First-principles data

| formula | case | functional | remark | electronic contribution to the reaction energy [eV] | ΔG_rxn (200 °C, each gas at 1 bar) [eV] | ΔG_rxn (300 °C, each gas at 1 bar) [eV] | ΔG_rxn (400 °C, each gas at 1 bar) [eV] |
|---|---|---|---|---|---|---|---|
| IrH(PF₃)₄(g) + 1/2 CH₃OH(g) → Ir(s) + 4 PF₃(g) + 1/2 CH₄(g) + 1/2 H₂O(g) | - | RPBE//rev-vdW-DF2 | this method missed its lab check, putting depositions too far uphill | 1.08 | -1.76 | -2.30 | -2.83 |
| the reaction Ru(dmpd)2(g) + 3/2 CH3OH(g) → Ru(s) + 7 C2H4(g) + 3/2 CO(g) | dmpd: 2,4-dimethylpentadienyl | rev-vdW-DF2 | this method missed its lab check, putting depositions too far uphill | 4.81 | -0.53 | -1.52 | -2.51 |
| reaction Mo((CH3)3CN)2(N(CH3)2)2(g) + 16/3 O3(g) → Mo(s) + 12 CO(g) + 15 H2(g) + 4 NO(g) | - | RPBE//rev-vdW-DF2 | this method missed its lab check, putting depositions too far uphill | -9.65 | -29.66 | -33.09 | -36.52 |
| reaction 1/2 [CoCl2]2(g) + 8 SiH2Cl2(g) → CoSi2(s) + 6 SiHCl3(g) + 5 H2(g) | - | rev-vdW-DF2 | this method missed its lab check, putting depositions too far uphill | -4.30 | -5.12 | -5.25 | -5.40 |
| reaction 1/2 [RhCl(PF3)2]2(g) + 1/4 Si2H6(g) → Rh(s) + 2 PF3(g) + 1/2 SiCl2(g) + 3/4 H2(g) | - | RPBE//rev-vdW-DF2 | this method missed its lab check, putting depositions too far uphill | 0.84 | -1.17 | -1.55 | -1.92 |
| the reaction 2 Ni(EtCp)2(g) + 1/2 Si2Cl6(g) + 7/2 H2(g) → Ni2Si(s) + 4 EtCpH(g) + 3 HCl(g) | EtCpH: 1-ethylcyclopentadiene | r2SCAN+rVV10//rev-vdW-DF2 | this method missed its lab check, putting depositions too far uphill | -0.48 | -1.20 | -1.40 | -1.59 |
| reaction MoF6(g) + 7 SiH2Cl2(g) → MoSi2(s) + 7/2 SiCl4(g) + 3/2 SiF4(g) + 7 H2(g) | - | RPBE//rev-vdW-DF2 | this method missed its lab check, putting depositions too far uphill | -6.86 | -8.40 | -8.67 | -8.95 |
| reaction 3 RhCp(CO)2(g) + 8 SiH3Cl(g) → Rh3Si4(s) + 3 CpH(g) + 4 SiCl2(g) + 6 CO(g) + 21/2 H2(g) | - | RPBE//rev-vdW-DF2 | this method missed its lab check, putting depositions too far uphill | 4.35 | -3.79 | -5.33 | -6.88 |
| reaction 1/2 [NiCl2]2(g) + Si3H8(g) → NiSi2(s) + SiCl2(g) + 4 H2(g) | - | RPBE//rev-vdW-DF2 | this method missed its lab check, putting depositions too far uphill | -1.87 | -3.66 | -3.99 | -4.32 |
| reaction Rh(CH2CHCH2)3(g) + 5/2 SiH2Cl2(g) → RhSi(s) + 3 CH3CHCH2(g) + 3/2 SiCl2(g) + 2 HCl(g) | - | optB88-vdW//rev-vdW-DF2 | this method missed its lab check, putting depositions too far uphill | 0.15 | -2.18 | -2.67 | -3.16 |
| reaction [AlH(CH3)2]3(g) + RuO4(g) → RuAl(s) + 2 Al(CH3)3(g) + 5/4 O2(g) + 3/2 H2O(g) | - | RPBE//rev-vdW-DF2 | this method missed its lab check, putting depositions too far uphill | -0.45 | -2.36 | -2.77 | -3.18 |
| reaction NbI5(g) + 2 SiHCl3(g) + 9/2 H2(g) → NbSi2(s) + 6 HCl(g) + 5 HI(g) | - | r2SCAN+rVV10//rev-vdW-DF2 | this method missed its lab check, putting depositions too far uphill | 6.55 | 3.98 | 3.48 | 2.99 |
| reaction TiCpCl3(g) + 7/6 Si3H8(g) → TiSi2(s) + CpH(g) + 3/2 SiCl2(g) + 25/6 H2(g) | - | optB88-vdW//rev-vdW-DF2 | this method missed its lab check, putting depositions too far uphill | 2.78 | 0.10 | -0.40 | -0.91 |
| reaction Ni(CH2CHCH2)2(g) + 3 AlH(CH3)2(g) → NiAl3(s) + 6 C2H2(g) + 19/2 H2(g) | - | optB88-vdW//rev-vdW-DF2 | this method missed its lab check, putting depositions too far uphill | 12.76 | 4.67 | 3.32 | 1.96 |